| Formula | Space group | Functional | Remark | Final-state energy EFS for H2O dissociation (adjacent fragments, RPBE) [eV] |
|---|---|---|---|---|
| (110) Fe2Ni5Ga surface | Fmmm | RPBE | on (110), O next to Fe and Ga, H to Fe and Ni | -0.16 |
| (10-12) YHf2N3 surface | P-3m1 | RPBE | on (10−12), O next to Y, H to N | -0.78 |
| (100) rock-salt zirconium carbide surface | Fm-3m | RPBE | on (100), O next to Zr, H to C | -0.63 |
| (131) Ti5WC6 surface | C2/m | RPBE | on (131), O next to Ti, H to C | -0.20 |
| (111) NbMoB surface | Cmcm | RPBE | on (111), O next to Nb, H to B, Mo and Nb | -1.00 |
| (100) rock-salt niobium carbide surface | - | RPBE | on (100), O next to Nb, H to C | 0.07 |
| (001) TiW3 surface | Immm | RPBE | on the TiW side of (001), next to Ti and W | -2.56 |
| (110) Heusler Co2MnGa surface | Fm-3m | RPBE | on (110), next to Co and Mn | -0.69 |